First-principles data

Compound  Symmetry  System  Theory  Distance between Na and its closest neighboring atom at the core, charge +1 [Å]  Loewdin partial charge of the sodium atom at the dislocation core, for overall defect charge +1 [e]  Hirshfeld magnetic moment of Na at the dislocation core in charge state +1 [μ_B]  Core-centre distance of the minimum-energy site, charge +1 [Å]  Excess Voronoi volume of its most stable site in the clean dislocation core, for charge state +1 [%]
gallium mononitride  P6₃mc  Na substituting for Ga at an a-type threading edge dislocation (TED), Burgers vector 1/3⟨11-20⟩, line along [0001], glide plane (1-100), core structure: 5/7 ring, one defect per 10.4 Å of line  r2SCAN meta-GGA  2.11  0.82  0.01  1.3  13.2